MgCdPbZnTe4 (Cm), 1/1 superlattice
functional: PET-OMat-S (machine-learned potential)
ΔEf: -0.48 eV atom⁻¹

BaSrMoWO6 (P4/mmm), 2 + 2 superlattice
functional: PET-OMat-S (machine-learned potential)
modulus of rigidity (Hill average): 60.50 GPa
VRH Young's modulus: 159.5 GPa
elastic modulus C11: 237.7 GPa
elastic modulus C12: 119.1 GPa
elastic modulus C13: 92.12 GPa
elastic modulus C33: 235.8 GPa

EuIn2Si2 (P4mm)
functional: DFT-PBEsol
ΔEf: -0.01 eV atom⁻¹

Zn2PBr, sheet
functional: revPBE+D3(BJ)
remark: doubtful
conduction band minimum below the vacuum level: 3.69 eV